According to DFT (r2SCAN), a neutral tellurium vacancy (VTe) (site 2 of 5) in CdZn5SeTe5 (Cm) (36 atoms per supercell, pure elements as reference) (remark: doubtful: it includes the strain energy of another functional's geometry) has a defect formation enthalpy ΔH_f of 2.66 eV.

According to DFT-PBEsol, a neutral copper-on-lanthanum antisite (CuLa) in Ca2LaCu intermetallic (P4mm) (32 atoms per supercell, pure elements as reference) has a defect formation enthalpy ΔH_f of 1.01 eV.

At the DFT (r2SCAN) level, a neutral cobalt vacancy (VCo) in Y2Co2Ga intermetallic (P4/mbm) (30 atoms per supercell, pure elements as reference) shows a defect formation enthalpy ΔH_f of -0.25 eV.

According to SevenNet-l3i5+D3(BJ) (machine-learned potential), a neutral phosphorus vacancy (VP) in Ba3As2P (P-62m) (36 atoms per supercell, pure elements as reference) has a defect formation enthalpy ΔH_f of 1.67 eV.

At the PET-OMat-S (machine-learned potential) level, a neutral phosphorus vacancy (VP) (site 1 of 6) in In2Ga5P6As (P1) (42 atoms per supercell, pure elements as reference) shows a defect formation enthalpy ΔH_f of 2.22 eV.

At the DFT (r2SCAN) level, a neutral scandium vacancy (VSc) (3-fold site) in Sc5Ni2Sn intermetallic (Fmmm) (32 atoms per supercell, pure elements as reference) shows a defect formation enthalpy ΔH_f of 2.09 eV.

At the DFT (LDA) level, a neutral rubidium vacancy (VRb) in Rb2MnHgCl6 (rubidium manganese mercury chloride) (R-3) (30 atoms per supercell, pure elements as reference) (remark: not the ground state; doubtful: it includes the strain energy of another functional's geometry) shows a defect formation enthalpy ΔH_f of 4.30 eV.

According to DFT-PBEsol, a neutral palladium-on-calcium antisite (PdCa) in CaYRhPd intermetallic (F-43m) (32 atoms per supercell, pure elements as reference) has a defect formation enthalpy ΔH_f of 0.68 eV.

According to r2SCAN+rVV10, a neutral sulfur self-interstitial (S_i) in ordered PbS0.125Se0.875 (Pmmm) (32 atoms per supercell, pure elements as reference) has a defect formation enthalpy ΔH_f of 1.37 eV.

According to MACE-MPA-0 (machine-learned potential), a neutral lead vacancy (VPb) in a sheet of BaPbI (barium lead iodide) (24 atoms per supercell, pure elements as reference) has a defect formation enthalpy ΔH_f of 0.55 eV.

According to DFT (LDA), a neutral gallium vacancy (VGa) in GaAl3P2As2 (R3m) (32 atoms per supercell, pure elements as reference) (remark: doubtful: it includes the strain energy of another functional's geometry) has a defect formation enthalpy ΔH_f of 4.42 eV.

According to PET-MAD-S 1.6 (machine-learned potential), a neutral indium vacancy (VIn) (6-fold site) in Cu2In3 intermetallic (P-3m1) (In-rich limit, 30-atom supercell) has a defect formation enthalpy ΔH_f of 0.52 eV.

At the HSE06+D3(BJ) level, a neutral Se vacancy (site 4 of 4) in TaPt3S4Se4 (P3m1) (36-atom cell, from the pure elements) (remark: doubtful: it includes the strain energy of another functional's geometry) shows a defect formation enthalpy ΔH_f of 2.43 eV.

According to hybrid DFT (HSE06), a neutral N vacancy (next to 5 Ti and 1 Zr) in ZrTi3N2 (Amm2) (24-atom cell, from the pure elements) (remark: doubtful: it includes the strain energy of another functional's geometry) has a defect formation enthalpy ΔH_f of 4.21 eV.

At the hybrid DFT (HSE06) level, a neutral chromium vacancy (VCr) (site 2 of 4) in Zr3Cr8Al intermetallic (P3m1) (36 atoms per supercell, pure elements as reference) (remark: doubtful: it includes the strain energy of another functional's geometry) shows a defect formation enthalpy ΔH_f of 0.74 eV.

According to OFR2, a neutral Si vacancy (site 4 of 11) in Ge4Si11C (Cm) (32-atom cell, from the pure elements) (remark: doubtful: it includes the strain energy of another functional's geometry) has a defect formation enthalpy ΔH_f of 2.77 eV.

According to r2SCAN+D3(BJ), a neutral tellurium vacancy (VTe) (site 5 of 9) in Bi5SbTe9 (P3m1) (45 atoms per supercell, pure elements as reference) has a defect formation enthalpy ΔH_f of 2.05 eV.

According to DFT (LDA), a neutral hydrogen interstitial defect (H_i) in Hf6TiN7 (hafnium titanium nitride) (R-3) (28 atoms per supercell, pure elements as reference) (remark: doubtful: it includes the strain energy of another functional's geometry) has a defect formation enthalpy ΔH_f of 1.23 eV.

According to r2SCAN+SOC, a neutral yttrium vacancy (VY) in Ba3MgY3Se8 (barium magnesium yttrium selenide) (R-3m) (30 atoms per supercell, pure elements as reference) (remark: doubtful: it includes the strain energy of another functional's geometry) has a defect formation enthalpy ΔH_f of 5.24 eV.

At the hybrid DFT (HSE06) level, a neutral Ru vacancy in Mo3Ru (Pm-3n) (32-atom cell, Ru-rich) (remark: doubtful: it includes the strain energy of another functional's geometry) shows a defect formation enthalpy ΔH_f of 3.43 eV.

At the AM05 level, a neutral Bi vacancy (4-fold site) in KMg4Bi3 (P4/mmm) (32-atom cell, from the pure elements) (remark: doubtful: it includes the strain energy of another functional's geometry) shows a defect formation enthalpy ΔH_f of 2.02 eV.

At the r2SCAN+rVV10 level, a neutral Se-on-Pb antisite (site 5 of 5) in Pb4Se3Te (C2/m) (32-atom cell, from the pure elements) shows a defect formation enthalpy ΔH_f of 2.01 eV.

According to DFT-PBEsol, a neutral palladium vacancy (VPd) (site 3 of 4) in LaHf2Pd9 intermetallic (P4/mmm) (24 atoms per supercell, pure elements as reference) has a defect formation enthalpy ΔH_f of 2.50 eV.

According to MACE-MPA-0 (machine-learned potential), a neutral Zn vacancy (site 1 of 3) in Ba4Zn3Ge (Pmm2) (32-atom cell, from the pure elements) (remark: doubtful: it relaxed to a cell whose proportions differ from the given one's by over 8%) has a defect formation enthalpy ΔH_f of 0.61 eV.

At the DFT (LDA) level, a neutral chlorine vacancy (VCl) (2-fold site) in KMnCl3 (potassium manganese chloride) (I4/mcm) (30 atoms per supercell, pure elements as reference) (remark: doubtful: it includes the strain energy of another functional's geometry) shows a defect formation enthalpy ΔH_f of 4.22 eV.

According to vdW-DF-cx, a neutral selenium vacancy (VSe) (site 2 of 4) in HfTiPt2Se8 (hafnium titanium platinum selenide) (P2/m) (24 atoms per supercell, pure elements as reference) has a defect formation enthalpy ΔH_f of 2.21 eV.

At the N12 level, a neutral cadmium-on-mercury antisite (CdHg) in HgCdSTe (R3m) (28 atoms per supercell, pure elements as reference) shows a defect formation enthalpy ΔH_f of -0.76 eV.

At the DFT (LDA) level, a neutral copper interstitial defect (Cu_i) in Ga3Al3P4As2 (P-4m2) (24 atoms per supercell, pure elements as reference) (remark: doubtful: it includes the strain energy of another functional's geometry) shows a defect formation enthalpy ΔH_f of 1.66 eV.

According to DFT-PBEsol, a neutral gallium vacancy (VGa) in HfCo2Ga intermetallic (P63/mmc) (32 atoms per supercell, pure elements as reference) has a defect formation enthalpy ΔH_f of 3.32 eV.

At the MACE-MPA-0 (machine-learned potential) level, a neutral nitrogen vacancy (VN) (site 2 of 3) in Zr3Nb2MoN6 (zirconium niobium molybdenum nitride) (P-6m2) (48 atoms per supercell, pure elements as reference) shows a defect formation enthalpy ΔH_f of 2.11 eV.

At the vdW-DF-cx level, a neutral Ir vacancy (next to 6 Fe and 6 Ir) in FeIr2 (P21/m) (24-atom cell, Ir-rich) (remark: doubtful: it includes the strain energy of another functional's geometry) shows a defect formation enthalpy ΔH_f of 2.64 eV.

According to DFT (r2SCAN), a neutral titanium-on-rhodium antisite (TiRh) in Ti4Rh3 intermetallic (R-3) (Rh-rich limit, 28-atom supercell) has a defect formation enthalpy ΔH_f of 2.54 eV.